| Crystal | Symmetry | Case | experiment | Method | Remark | Result |
|---|---|---|---|---|---|---|
| orthorhombic Ba1 Ca3 Se4 | Cmmm | - | - | MS-PBEl | - | ΔH_f -2.06 eV atom⁻¹ |
| tetragonal Bi1 Sn3 | I4̄2d | - | - | AM05 | - | density of states N(E) averaged over approximately E_F ± 0.2 eV 0.492 states/eV per atom |
| hexagonal Ge2 Nb1 Pd3 | P6₃/mmc | - | - | GGA-PBEsol | - | ΔH_f -0.40 eV atom⁻¹ |
| hexagonal Cd1 Se1 | P6₃/mmc | initial structure: NiAs type | Cd1 Se1 (hexagonal, P63mc): band gap = 1.75 eV (293 K) | HSE06+D3(BJ) | - | calculated E_gap 1.05 eV |
| rhombohedral C6 Si5 Sn1 | R3 | - | - | GFN1-xTB (tight binding) | - | direction-averaged hole mass m_h (harmonic mean) 1.051 m0 |
| Au2AlF5 | Immm | - | - | GGA-PBEsol | doubtful | c-axis lattice parameter 9.775 Å |
| rhombohedral BiFeO₃ | R3c | under +1.8% shear between [11̄00] and [112̄0] | - | CHGNet 0.3.0 (machine-learned potential) | - | E(ε) − E(0) 0.460 meV/atom; shear stress τ 0.672 GPa |
| tetragonal F5 Pt1 Rb2 | P4/mmm | - | - | GGA-PBEsol | - | ΔH_f -2.08 eV atom⁻¹ |